Computed values

Ni2O(SO4) (I41/amd) / r2SCAN+U / ρ 4.36 g/cm3
NaGaOS (Pmc21) / r2SCAN meta-GGA / ρ 3.19 g/cm3 / formation energy with respect to competing phases -14 meV/atom
K2SrSn4 (P21/m) / r2SCAN meta-GGA / ρ 4.00 g/cm3 / cohesive energy of the solid 2.82 eV/atom
HgF (I4/mmm) / r2SCAN meta-GGA / ρ 9.87 g/cm3 / cohesive energy of the solid 2.03 eV/atom; vs experiment: density = 8.73 g/cm³
lithium peroxide (Li2O2) (P-62m) / r2SCAN meta-GGA / ρ 2.37 g/cm3 / formation energy with respect to competing phases 14 meV/atom / cohesive energy of the solid 3.72 eV/atom; vs experiment: Li2O2 (P63/mmc): density = 2.31 g/cm³
LaCuSe2 (P21/c) / r2SCAN+rVV10 / ρ 6.52 g/cm3 / formation energy with respect to competing phases -13 meV/atom / cohesive energy of the solid 4.99 eV/atom; vs experiment: density = 6.65 g/cm³ (monoclinic, X-ray)
FeVTe3 (P21/m) / r2SCAN+rVV10 / ρ 6.25 g/cm3 / formation energy with respect to competing phases 68 meV/atom / cohesive energy of the solid 3.77 eV/atom / D(E_F) 0.20 per eV per atom
Li2MoO2F (Cmc21) / r2SCAN+U / ρ 4.58 g/cm3 / formation energy with respect to competing phases 38 meV/atom